Al₆WZr [C2/m, #12] by DFT (PBEsol) -> shortest W nearest-neighbour distance 2.677 Å, largest W–ligand distance in the first coordination shell 2.886 Å
Mo₅W₃N₈ [Cm, #8] by DFT (PBE) -> shortest W nearest-neighbour distance 2.146 Å, largest W–ligand distance in the first coordination shell 2.224 Å
Mo₂W₂Ge₃Si₅ [Pm, #6] by DFT (PBEsol) -> shortest W nearest-neighbour distance 2.595 Å, largest W–ligand distance in the first coordination shell 2.716 Å